formula & space group & case & functional & electronic density of states near the Fermi level (within about 0.2 eV) [states/eV per atom] \\
\hline
Zr5In & Cmmm & (010) surface, 13.6 Å film & r²SCAN & 1.399 \\